With RPBE on r²SCAN geometries, we obtain for a Cu atom occupying a Si lattice site (Cu$_\text{Si}$) in tetragonal MoSi$_{2}$ (molybdenum disilicide) (space group I4/mmm) (remark: not checked against measurements; may not be converged with the cell's size) a solution energy (against bulk Cu and bulk Si) of 1.31 eV.